Crystal & Symmetry & Method & Result \\
\hline
tetragonal AlZn$_{2}$Pt$_{8}$Ir & P4/mmm & DFT-r2SCAN & incompressibility 243 GPa \\
hexagonal AlScBa$_{2}$O$_{5}$ & P6$_{3}$/mmc & DFT-HSE06 & total magnetic moment per atom 0.00 μB/atom \\